First-principles data

Q: What does PBE0-D3(BJ) give for the gas-phase reaction RuH2(CO)4 → RuH2(CO)3 + CO?
A: The interatomic distance from ruthenium to the carbon atom of the leaving ligand in the reactant is 1.964 Å, the total Wiberg-Mayer bond index to the leaving ligand is 0.72, the relaxed force constant of the bond that breaks is 230 N/m, the QTAIM charge of the leaving ligand in the reactant is -0.12 e and the ΔE_elec for dissociation into unrelaxed fragments is 180 kJ mol⁻¹.

Q: What does PBE0-D3(BJ) give for the gas-phase reaction Ru(CO)4(PEt3) → Ru(CO)3(PEt3) + CO?
A: The interatomic distance from ruthenium to the carbon atom of the leaving ligand in the reactant is 1.923 Å, the total Wiberg-Mayer bond index to the leaving ligand is 0.83, the relaxed force constant of the bond that breaks is 255 N/m, the QTAIM charge of the leaving ligand in the reactant is -0.26 e and the ΔE_elec for dissociation into unrelaxed fragments is 204 kJ mol⁻¹.